DFT results

At the PBEsol level, ordered Ga$_{0.5}$Al$_{0.5}$P$_{0.5}$As$_{0.5}$ in P3m1, no. 156 ((0001)-plane biaxial strain: +0.5%) shows a lowest optical-branch frequency at the BZ center (negative for an imaginary mode) of 50.53 1/cm.

At the MACE-MPA-0 (machine-learned potential) level, CaLu$_2$ZrCu$_4$ in R$\bar{3}$m, no. 166 shows a lowest optical-branch frequency at the BZ center (negative for an imaginary mode) of 63.97 1/cm.